First-principles data

| formula | method | remark | d-band center of surface-layer Ir relative to the Fermi level [eV] | d-band center of surface-layer Ta relative to the Fermi level [eV] |
|---|---|---|---|---|
| Ir-substituted Ta(110) with 25% Ir in the first atomic layer | r2SCAN+rVV10 | the added element's arrangement is assumed | -2.01 | 1.05 |